chalcopyrite P2SnZn (I-42d, #122), element: Sn | r²SCAN+rVV10, calibrated | isomer shift δ(¹¹⁹Sn): 1.62 mm/s
Sn2Te5 (C2/m) | r²SCAN+rVV10, calibrated | isomer shift δ(¹¹⁹Sn): 3.03 mm/s